Computed values

r2SCAN+rVV10 gives (C8H14N2)Cl2 (space group No. 2) a stiffness matrix element C44 of 9.9 GPa, a stiffness matrix element C55 of 11.0 GPa, a stiffness matrix element C66 of 4.2 GPa, a stiffness matrix element C14 of -0.8 GPa, a stiffness matrix element C15 of -1.5 GPa and a stiffness matrix element C16 of -3.2 GPa.
r2SCAN meta-GGA gives Ca5LaGa6 (space group No. 65) a stiffness matrix element C44 of 42.9 GPa, a stiffness matrix element C55 of 43.8 GPa and a stiffness matrix element C66 of 14.4 GPa.
r2SCAN+rVV10 gives Ni2CrSe6 (space group No. 12) a stiffness matrix element C44 of 20.8 GPa, a stiffness matrix element C55 of 6.6 GPa, a stiffness matrix element C66 of 1.0 GPa, a stiffness matrix element C15 of 2.2 GPa, a stiffness matrix element C25 of -8.2 GPa and a stiffness matrix element C35 of -8.3 GPa.
r2SCAN+rVV10 gives C32H28F6N8O4Zn (space group No. 2) a stiffness matrix element C24 of 1.0 GPa, a stiffness matrix element C25 of 1.2 GPa, a stiffness matrix element C26 of -1.8 GPa, a stiffness matrix element C34 of 8.8 GPa, a stiffness matrix element C35 of -2.7 GPa and a stiffness matrix element C36 of -2.4 GPa.